{"compound": "amorphous Al₂O₃ with 7.2 OH per 100 Å² of surface", "system": "reaction MoF6 → MoF5* + F* at a full inhibitor layer of butylphosphonic acid (bound by BuPO3H2 + OH* → PC4H10O3* + H2O; 5.4 per nm²), 1.11 nm² periodic slab model", "method": "HSE06-D3(BJ)//r2SCAN+rVV10", "remark": "not checked against measurements; from a constrained structure, not a true saddle; one patch of a glass that a learned potential made; the reference layer relaxed to a lower form; the slab has a lower form", "transition-state energy difference between the inhibited and uninhibited surfaces (inhibited − uninhibited, each at its best site) [eV]": 6.50}
{"compound": "clean Cu(111)", "system": "reaction Ru(tmm)(CO)3 → Ru(tmm)(CO)2* + CO* (Ru(tmm)(CO)3 = tricarbonyl(trimethylenemethane)ruthenium) at a full inhibitor layer of iodoethane (bound by EtI → C2H5* + I*; 2.7 per nm²), less one molecule per cell,, 1.48 nm² periodic slab model", "method": "r2SCAN+rVV10", "remark": "not checked against measurements; the inhibitors move aside, over an unknown barrier", "transition-state energy difference between the inhibited and uninhibited surfaces (inhibited − uninhibited, each at its best site) [eV]": 0.04}